DFT results

aqueous ligand substitution [SbF₅(OH)]⁻ + HF → [SbF₆]⁻ + H₂O by r2SCAN-D4/SMD//B3LYP-D4 with 12 explicit outer waters (remark: not checked against measurements, and ωB97M-V/SMD's mean absolute error on binding constants is 1.8 log units) => base-10 logarithm of the equilibrium constant at 25 °C -3.5